1. SiF$_{3}$CH$_{3}$/PtSi(011), Si-terminated, axes b < a < c: rev-vdW-DF2 zero-point energy change on adsorption 0.01 eV, net Bader charge on the adsorbate -0.06 e, work function change on adsorption (one adsorbate per 1.58 nm²) 0.05 eV, highest harmonic wavenumber of the adsorbate 3035 cm-1
2. gas-phase DI channel e⁻ + CoHF → 2e⁻ + CoF⁺ + H: B2GP-PLYP-D3(BJ)//ωB97X-D3(BJ) (remark: not checked against measurements) thermochemical threshold energy at 0 K 11.55 eV
3. Mo in Im-3m, W migration by the vacancy mechanism, on Mo's site, paired with a vacancy of Mo: PBEsol on r2SCAN geometries (remark: not checked against measurements) migration barrier (in all three dimensions) 1.47 eV, top of the highest hop in which the guest moves (above the lowest guest-vacancy pair) 1.47 eV, solute-vacancy binding energy (positive if they attract) 0.00 eV
4. gaseous Ru(dmbd)(CO), name: carbonyl(2,3-dimethylbutadiene)ruthenium: ωB97M-V//ωB97X-D3(BJ) Ru 4d share of the extra electron's orbital in the relaxed anion 52 %, C 2p share of the extra electron's orbital in the relaxed anion 33 %, O 2p share of the extra electron's orbital in the relaxed anion 4 %, share of the extra electron's orbital in the relaxed anion that lies outside the free atoms' occupied shells 6 %, root-mean-square radius of the extra electron's orbital in the relaxed anion 1.9 Å
5. gas-phase ion-pair formation e⁻ + B(SiMe3)Cl2 → B(SiMe3)Cl⁺ + Cl⁻ + e⁻: r2SCAN-D4//ωB97X-D3(BJ) (remark: not checked against measurements) thermochemical threshold energy at 0 K 7.84 eV
6. substitutional N atom in the top layer of Ir(100), nitrogen relaxes away from the ideal site: rev-vdW-DF2 (remark: this method missed its lab check on pure metals; the real surface reconstructs, unlike this one) substitution energy (N taken from gaseous NH3 minus 3/2 H2, Ir returned to solid Ir) 1.17 eV, segregation energy (from the like site 3.8 Å deep, negative if this site is favored) -3.55 eV
7. clean W(110), reaction Mo(NtBu)2(NMe2)2 → Mo(NtBu)2(NMe2)* + NMe2* (Mo(NtBu)2(NMe2)2 = bis(tert-butylimido)bis(dimethylamido)molybdenum) at a full inhibitor layer of ethanol (bound by EtOH → C2H5O* + ½ H2; 6.7 per nm²), less one molecule per cell,, supercell area 1.48 nm², p$_{gas}$ = 10 Pa: transition-state theory on r2SCAN+rVV10 (remark: not checked against measurements; a product has no bond to the surface, and might desorb; its electronic state is in doubt; the reference layer relaxed to a lower form; with estimated vibrations) log10 of the reverse rate constant in s⁻¹ (250 °C) -0.8
8. gas-phase dissociative ionization e⁻ + GaH(NMe2)2 → GaH(NMe2)⁺ + NMe2 + 2 e⁻: r2SCAN-D4//ωB97X-D3(BJ) (remark: not checked against measurements) thermochemical threshold energy at 0 K 9.60 eV